* Rb4VTe4 (P42/nmc, #137): r2SCAN+rVV10 vanadium site moment 1.20 μ_B, tellurium site moment -0.04 μ_B
* MnNi2Pt (P4/mmm, #123): r2SCAN meta-GGA manganese site moment 3.73 μ_B, nickel site moment 0.79 μ_B, platinum site moment 0.29 μ_B
* Y4CoCr3O12 (P-1, #2): r2SCAN+U cobalt site moment 0.09 μ_B
* C6H12Cl2CuN4O4 (P21/c, #14): r2SCAN+rVV10 copper site moment 0.71 μ_B